Ag5Mg4Sn(110) surface (P4/mmm), 9.6 Å film; r²SCAN+D3(BJ)-ATM; workfunction: 4.11 eV
HfTiNi2 (P21/m), (100) surface, 9.5 Å film; r²SCAN+rVV10; workfunction: 4.08 eV
InSSc2(11-20) surface (R-3m), 7.1 Å film; DFT-HSE06; workfunction: 3.11 eV
ordered Ta0.8Nb0.2(001) surface (I4/m), 8.2 Å film; DFT-HSE06; workfunction: 3.63 eV
GeLaPPd(100) surface (P4/nmm), 6.2 Å film; HSE12s; workfunction: 3.66 eV
Ta4IrCo (P4/mcc), (101) surface, 9.8 Å film; DFT (LDA); workfunction: 4.12 eV
InGaAl2N4 (C2/m), (010) surface, 6.0 Å film; DFT (LDA); workfunction: 5.01 eV
AsSn, thin (100)-oriented layer, about 8 Å thick, with In for the outermost Sn; DFT (LDA); workfunction: 4.68 eV
In4SbTe3(100) surface (I4/mmm), 9.2 Å film; DFT-HSE06 (remark: doubtful); workfunction: 4.37 eV
Ga3Nb4V(101) surface (I4/mcm), 11.1 Å film; DFT-PBEsol; workfunction: 4.08 eV
ordered Ba2As0.5P0.5(101) surface (P4/mmm), 17.6 Å film; DFT-PBEsol; workfunction: 1.98 eV
Mo2NbW3(110) surface (Imma), 6.1 Å film; HISS; workfunction: 4.00 eV
Zr2CoSi (Pmc21), (010) surface, 10.6 Å film; DFT-HSE06; workfunction: 3.70 eV
AuGa2Pd2(100) surface (P4/mbm), 7.1 Å film; DFT-PBEsol; workfunction: 4.74 eV
Au8GeIn2(001) surface (Immm), 5.9 Å film; DFT (LDA); workfunction: 4.84 eV
I2O2Sr2Zn, Cl_O in a sheet, 1 in 8; DFT-PBEsol (remark: doubtful); workfunction: 3.21 eV